Crystal, Symmetry, Case, Method, Result
CsGaH2, Cmcm, -, r2SCAN, electron effective mass 0.15 m_e
tetragonal Ir2CuAl, P4mm, on the lattice of Ag2CuAl, PBEsol, "density of states within about 0.2 eV of the Fermi level 0.899 states/eV per atom; mean Fermi velocity 3.024 10⁵ m/s; Drude plasma energy (mean over directions) 4.552 eV; Drude plasma energy (in the basal plane) 5.233 eV; Drude plasma energy (along c) 2.720 eV; resistivity times mean free path, ρλ (mean over directions) 9.756 10⁻¹⁶ Ω m²"